Computed values

hybrid DFT (HSE06) run on baddeleyite-type HfO2, interstitial nickel, charge -1, spin 1/2, about C1 symmetry, nucleus: Hf with 7 O at 2.10 to 2.26 Å and 1 Ni at 2.71 Å, 2.71 Å from the atom with the most spin (remark: hardly checked against measurements for such a metal; this charge is never the stable one; the orbital term is left out, and may be large; the isotropic part lacks core polarization) finished: ¹⁷⁷Hf principal hyperfine coupling constant (smallest in magnitude) = -9.13 MHz, ¹⁷⁷Hf HFC principal value A_ii (second largest in magnitude) = -10.1 MHz, hafnium-177 hyperfine interaction tensor eigenvalue farthest from zero = -10.6 MHz